{"compound": "gas-phase dissociative electron attachment e⁻ + ZnCl(hmds) → ZnCl⁻ + hmds", "system": "hmds: bis(trimethylsilyl)amido", "method": "ωB97M-V//ωB97X-D3(BJ)", "remark": "not checked against measurements", "minimum energy thermochemically required for the reaction at 0 K [eV]": 1.78}
{"compound": "ZnMe2 adsorbed on Ru(0001), with a full layer of H in fcc hollows", "system": "coverage 0.99 per nm², intact", "method": "r²SCAN+rVV10", "remark": "not checked against measurements", "E_slab+ads − E_slab − E_ads,free [eV]": -0.45}
{"compound": "gaseous SiH(C2H4)", "system": "name: (ethylene)hydridosilicon", "method": "ωB97M-V//ωB97X-D3(BJ)", "remark": "not checked against measurements", "EA_ad [eV]": 1.74}
{"compound": "*Al(CH3)BrCl → *AlBrCl + *CH3 on the Al-terminated (110) facet of Al3Ti", "method": "harmonic transition-state theory on optB88-vdW//rev-vdW-DF2", "remark": "the same calculation in rev-vdW-DF2 missed its lab check on barriers", "log10 of the forward rate constant in s⁻¹ at 200 °C": 8.5, "log10 of the forward rate constant in s⁻¹ at 300 °C": 9.1, "log10 of the forward rate constant in s⁻¹ at 400 °C": 9.6, "log₁₀(k_−1/s⁻¹), reverse step, per site with θ = 1 for each reacting adsorbate, T = 300 °C": 11.5, "log10 of the reactive sticking probability at 300 °C": 0.0}